First-principles data

With HSE06, we obtain for the (112) surface of MnSc2TeO8 (Cmmm) (ending in 4 O over MnSc2Te, from the bulk band edges) an ionization potential (IP) of 7.8 eV. Calculations on a Sr5Pd2In(001) slab (I4/mcm) (terminated by In over 2 Sr) with r2SCAN yield a work function φ of 4.0 eV.